DFT results

monoclinic W2OF8 (space group C2/m), +2.4% (001) biaxial strain by r2SCAN+rVV10 => wavenumber of the lowest-lying optical phonon at the Brillouin zone centre (negative if imaginary) 23.72 cm-1
tetragonal ordered Cs0.5Na0.5MgSb0.25As0.75 (space group I4mm), -3.6% biaxial (001) strain at constant perpendicular cell length by r²SCAN => wavenumber of the lowest-lying optical phonon at the Brillouin zone centre (negative if imaginary) 55.24 cm-1, orientationally averaged electronic relative permittivity εr,∞ 6.318, orientationally averaged refractive index in the long-wavelength limit 2.514
tetragonal Cs2HgGeSe4 (space group I-4) by GGA-PBEsol => wavenumber of the lowest-lying optical phonon at the Brillouin zone centre (negative if imaginary) 20.57 cm-1
tetragonal Zr8Ni3Ge (space group P422), with the lattice vectors of Zr8Si3Ge by PET-OMat-S (machine-learned potential) => wavenumber of the lowest-lying optical phonon at the Brillouin zone centre (negative if imaginary) 77.45 cm-1
CaF2-type PtAl2, uniaxial [001] strain of -1.2% by LDA => wavenumber of the lowest-lying optical phonon at the Brillouin zone centre (negative if imaginary) 243.9 cm-1
FrInSe2 (space group R-3m) by HISS => wavenumber of the lowest-lying optical phonon at the Brillouin zone centre (negative if imaginary) 43.77 cm-1
trigonal ordered Na0.5Li0.5TaS2 (space group P-3m1), -0.5% (0001) biaxial strain by LDA+SOC => wavenumber of the lowest-lying optical phonon at the Brillouin zone centre (negative if imaginary) 47.54 cm-1
orthorhombic Y2AlSi2 (space group Immm) by LDA => wavenumber of the lowest-lying optical phonon at the Brillouin zone centre (negative if imaginary) 145.0 cm-1
monoclinic Ba2SrB2O6 (space group C2/m) by SevenNet-0 (machine-learned potential) => wavenumber of the lowest-lying optical phonon at the Brillouin zone centre (negative if imaginary) 75.39 cm-1
tetragonal MgBeHg2S4 (space group I-42m) by HISS => wavenumber of the lowest-lying optical phonon at the Brillouin zone centre (negative if imaginary) 45.79 cm-1
Z-phase TaCrN (space group P4/nmm), -1.5% biaxial strain in the (001) plane by HSE06 => wavenumber of the lowest-lying optical phonon at the Brillouin zone centre (negative if imaginary) 116.3 cm-1
tetragonal HfNiSi (space group P4/nmm) by N12 => wavenumber of the lowest-lying optical phonon at the Brillouin zone centre (negative if imaginary) 110.3 cm-1
Mo2Ag2Cu (space group I4mm), at 8 GPa by PET-OMat-S (machine-learned potential) => wavenumber of the lowest-lying optical phonon at the Brillouin zone centre (negative if imaginary) 82.86 cm-1
cubic BeO2 (space group Pa-3), +2% biaxial (001) strain at constant perpendicular cell length by GGA-PBEsol => wavenumber of the lowest-lying optical phonon at the Brillouin zone centre (negative if imaginary) 281.8 cm-1, orientationally averaged electronic relative permittivity εr,∞ 3.800, orientationally averaged refractive index in the long-wavelength limit 1.949
CuAu-ordered CuAlS2 by r²SCAN => wavenumber of the lowest-lying optical phonon at the Brillouin zone centre (negative if imaginary) 104.2 cm-1, lattice thermal conductivity (κxx + κyy + κzz)/3 at 300 K 10.97 W m⁻¹ K⁻¹, lattice contribution to the thermal conductivity normal to the c axis at 300 K 12.24 W m⁻¹ K⁻¹, c-axis κ_lat at 300 K 8.436 W m⁻¹ K⁻¹, average lattice thermal conductivity of the isotopically pure crystal at 300 K 11.04 W m⁻¹ K⁻¹
rhombohedral ordered Mg0.25Hg0.75Se0.25Te0.75 (space group R3m), -1.6% (0001) biaxial strain by GGA-PBEsol => wavenumber of the lowest-lying optical phonon at the Brillouin zone centre (negative if imaginary) 16.03 cm-1
Hg3SeTe2 (space group I-4m2), -2.25% uniaxial strain along [100] by GGA-PBEsol => wavenumber of the lowest-lying optical phonon at the Brillouin zone centre (negative if imaginary) 16.86 cm-1
tetragonal Sc4Co (space group I4/m), +1% biaxial (100) strain at constant perpendicular cell length by GGA-PBEsol => wavenumber of the lowest-lying optical phonon at the Brillouin zone centre (negative if imaginary) 83.37 cm-1
cubic RbMgRhH6 (space group F-43m) by MACE-MPA-0 (machine-learned potential) => wavenumber of the lowest-lying optical phonon at the Brillouin zone centre (negative if imaginary) -340.8 cm-1
La3RuZn2 (space group P4/mmm), -2.4% biaxial strain in the (001) plane by HISS => wavenumber of the lowest-lying optical phonon at the Brillouin zone centre (negative if imaginary) 55.17 cm-1
hexagonal ScPt2Zn3 (space group P6/mmm) by HSE06 => wavenumber of the lowest-lying optical phonon at the Brillouin zone centre (negative if imaginary) 40.21 cm-1
Hg4S3Se (space group I4/mmm) by r²SCAN => wavenumber of the lowest-lying optical phonon at the Brillouin zone centre (negative if imaginary) 39.36 cm-1
cubic AgCr4NiS8 (space group F-43m) by GGA-PBEsol (remark: doubtful) => wavenumber of the lowest-lying optical phonon at the Brillouin zone centre (negative if imaginary) 95.73 cm-1
TaNi2Cu (space group P4/mmm) by GGA-PBEsol => wavenumber of the lowest-lying optical phonon at the Brillouin zone centre (negative if imaginary) 123.6 cm-1
tetragonal ordered HgSn0.5Ge0.5P2 (space group I-4) by r²SCAN => wavenumber of the lowest-lying optical phonon at the Brillouin zone centre (negative if imaginary) 37.63 cm-1
rhombohedral MoSn2S6 (space group R-3) by rVV10 => wavenumber of the lowest-lying optical phonon at the Brillouin zone centre (negative if imaginary) -113.4 cm-1
tetragonal BaAu2Sn2 (space group I4/mmm) by r²SCAN => wavenumber of the lowest-lying optical phonon at the Brillouin zone centre (negative if imaginary) 42.52 cm-1
orthorhombic Ca3Fe2O5 (space group Immm) by r²SCAN => wavenumber of the lowest-lying optical phonon at the Brillouin zone centre (negative if imaginary) 102.5 cm-1
monoclinic CuNbO3 (space group C2/m), +2% (001) biaxial strain by MACE-MPA-0+D3(BJ) (machine-learned potential) => wavenumber of the lowest-lying optical phonon at the Brillouin zone centre (negative if imaginary) 31.79 cm-1
tetragonal Hf4PdGa (space group I422) by PET-MAD-S 1.6 (machine-learned potential) => wavenumber of the lowest-lying optical phonon at the Brillouin zone centre (negative if imaginary) 84.26 cm-1
CaGeF6 (space group Fm-3m) by GGA-PBEsol => wavenumber of the lowest-lying optical phonon at the Brillouin zone centre (negative if imaginary) -28.06 cm-1, orientationally averaged electronic relative permittivity εr,∞ 1.928, orientationally averaged refractive index in the long-wavelength limit 1.389, ne − no 0.000
rhombohedral CsZn2BO3Cl2 (space group R32), -0.5% (0001) biaxial strain by HSE06 => wavenumber of the lowest-lying optical phonon at the Brillouin zone centre (negative if imaginary) 36.21 cm-1